First-principles data

compound, case, functional, remark, result
oxidation of the Ga–As bond in Ga(OH)2(H2O)-AsH2 (a cluster model of GaAs) by aqueous H2O2 in the presence of H3O⁺, "3 extra explicit H2O, preassociated etchant at 1 mol/L, multistep oxidation", r2SCAN-D4/SMD//B3LYP-D4, this method missed its lab check; includes the metal's uptake of water; the metal may hold too few waters, "ΔG(separated reactants → reactant complex) at 25 °C -41.7 kJ/mol; Gibbs energy of the first transition state relative to the separated reactants (As-O forms, O-O breaks and H transfer, 25 °C) 20.9 kJ/mol; Gibbs energy of the first intermediate relative to the separated reactants (with the bond whole and no new group other than water on the metal after the oxidant has split, 25 °C) -287.2 kJ/mol; Gibbs energy of the second intermediate relative to the separated reactants (with the bond whole and no new group other than water on the metal after the oxidant has split, 25 °C) -318.7 kJ/mol; TS3 free energy vs. free reactants (Ga-As bond rupture, 25 °C) -289.8 kJ/mol; Gibbs free energy of the product complex relative to the separated reactants at 25 °C -346.8 kJ/mol"
"In-Ga-Zn oxide (amorphous, 4:2:3 metal atomic ratio)", "In atom (neighbours O at 2.08, 2.08, 2.10, 2.14 and 2.22 Å; nearest metal Zn at 2.97 Å; 3.18 Å from the defect) at interstitial H (charge 0; as H on metal; nearest metals Zn at 1.7 Å, In at 2.4 Å, Zn at 3.0 Å, In at 3.2 Å and Zn at 3.2 Å)", DFT-r2SCAN, a learned potential made the glass; the structure isn't a minimum in HSE06; this method's Ga and In couplings were 30 to 70% too small in two measured radicals; the isotropic part lacks core polarization; this form is never the stable one in HSE06, isotropic hyperfine parameter a for In-115 -31.9 MHz; principal value of A(¹¹⁵In) with the smallest magnitude -31.4 MHz; ¹¹⁵In HFCC (intermediate-magnitude principal component) -31.8 MHz; strongest principal hyperfine coupling to the indium-115 nucleus -32.6 MHz
the gas-phase dissociative electron attachment e⁻ + Sr(C5Me5) → Sr + C5Me5⁻, -, B2GP-PLYP-D3(BJ)//ωB97X-D3(BJ), not checked against measurements, thermochemical onset at 0 K 1.40 eV
"the aqueous conversion of [CrF(OH)3(H2O)2]⁻ (octahedral, quartet) to [CrF(OH)3(H2O)]⁻ (square pyramidal, quartet)", balanced by liquid water, ωB97M-V/SMD//B3LYP-D4 with no outer waters, not checked against measurements, standard-state Gibbs free energy change (25 °C) 18.6 kJ/mol
the gas-phase dissociative ionization e⁻ + Rh(chd) → Rh⁺ + chd + 2 e⁻, "chd: 1,3-cyclohexadiene", PBE0-D3(BJ)//ωB97X-D3(BJ), not checked against measurements; an atom's spin-orbit lowering may be too small, thermochemical onset at 0 K 9.48 eV
the reaction CH2C* → CHC* + H* on Si-terminated NiSi2(111), -, harmonic transition-state theory on r2SCAN+rVV10//rev-vdW-DF2, the same calculation in rev-vdW-DF2 missed its lab check on barriers, "log10 of the forward rate coefficient in s⁻¹ at 200 °C 0.4; log10 of the forward rate coefficient in s⁻¹ at 300 °C 2.9; log10 of the forward rate coefficient in s⁻¹ at 400 °C 4.6; lg(k_rev/s⁻¹) at 300 °C, site-normalised, unit coverages 6.3"
"missing O atom with 2 H atoms added, near the boundary of amorphous Al2O3 on amorphous InGaZn4O7", 1.0 Å from interface 1 on the amorphous InGaZn4O7 side, DFT-HSE06, one site in one model; a lower structure may be missing; the passivant doesn't stay bonded at the defect; not checked against measurements, "BE (positive if bound) vs. 2 separate interstitial H 6.9 Å into a-InGaZn4O7, E_F set at the a-InGaZn4O7 VBM -0.95 eV; BE (positive if bound) vs. 2 separate interstitial H 6.9 Å into a-InGaZn4O7, E_F at the a-InGaZn4O7 gap centre -0.95 eV"
gaseous MnF3⁺, "quartet, cation of: manganese trifluoride", ωB97X-D3(BJ), -, stockholder (Hirshfeld) charge on Mn 1.05 e; net charge on each F atom from Hirshfeld population analysis -0.02 e; net Hirshfeld spin population at the Mn site 2.85; unpaired spin population on each fluorine from Hirshfeld analysis 0.05